First-principles data

GaAl3As4 (space group P2/m), Pb substituting for Al (site 3 of 3), 1 in 12 by PBE+D3(BJ) -> average DOS within approximately ±0.4 eV of the Fermi level 0.358 states/eV per atom
WMoS4 (space group P-6m2), Sb substituting for W, 1 in 4 by PET-MAD-S 1.6+D3(BJ) (machine-learned potential) -> energy of substitution 5.12 eV
CdZnSeTe (space group R3m), (11-20) surface, 4.3 Å film by optB88-vdW -> calculated bandgap 2.07 eV
HfZrSe4 (space group P21/m, #11), (0 1 0) surface plane, 4.0 Å thick by PBEsol (remark: doubtful: it includes the strain energy of another functional's geometry) -> specific surface energy 0.48 J/m²
ZrTaC2 (space group P4/mmm), (110) surface, 6.9 Å film by PBEsol -> work function Φ 3.30 eV
WRu3O8 (space group Pmmm) by PBEsol -> average DOS within approximately ±0.4 eV of the Fermi level 0.732 states/eV per atom
RbMo3Te3 (space group P63/m, #176), Cs_{Rb} center, 1/4 substitution by PBEsol -> energy of substitution -0.12 eV
FeRu (space group P4/mmm, #123), (1 1 0) surface plane, 9.1 Å thick by PBEsol (remark: doubtful) -> average DOS within approximately ±0.2 eV of the Fermi level 1.730 states/eV per atom
FeB2 (space group Pnma, #62) by LAK (remark: doubtful: it includes the strain energy of another functional's geometry) -> formation energy 0.11 eV atom⁻¹
YSn3 (space group Pm-3m, #221), (1 1 1) surface plane, 8.0 Å thick by PBE (remark: doubtful) -> average DOS within approximately ±0.2 eV of the Fermi level 0.359 states/eV per atom
Mg2TiGeO6 (space group R3, #146), neutral Ti_{i} center, calculated in a cell of 40 atoms by mBJ -> net μ_spin per cell 2 μB, maximum spin magnetic moment on a single atom 0.611 μB
L12 PtNi3, (1 1 1) surface plane, 10.6 Å thick by PBE -> magnetization M 0.65 μB per atom
Nb2SSe3 (space group P3m1, #156), neutral Va_{Nb} center (next to 6 Se), 24-atom cell, chemical potentials of the pure elements by PET-OMAD-S (machine-learned potential) (remark: doubtful: it includes the strain energy of another functional's geometry) -> defect formation enthalpy ΔHf 4.77 eV
TiN (space group P63/mmc, #194), O_{N} center, 1/18 substitution by PBEsol -> average DOS within approximately ±0.4 eV of the Fermi level 0.382 states/eV per atom
LiBiCl4 (space group C2/m, #12), freestanding sheet, 1-layer slab by LDA -> formation energy -1.43 eV atom⁻¹
VRh2Sn (space group I4/mmm, #139) by PBEsol -> lattice parameter along the a axis 4.019 Å, c-axis lattice parameter 7.336 Å, density 10.52 g/cc, mean distance to the closest neighbouring atom 2.721 Å, closest atom–atom distance 2.721 Å [experiment: a = 4.062, c = 7.291 Å (tetragonally distorted Heusler)]